1. CdBe3S3Se (space group Pmm2), +1.5% uniaxial strain along [100]: HSE softest optical mode frequency at q = 0 (negative if unstable) 71.36 cm⁻¹
2. stannite Cu2HgSnTe4, +2.25% biaxial strain in the (001) plane: SOGGA softest optical mode frequency at q = 0 (negative if unstable) 35.73 cm⁻¹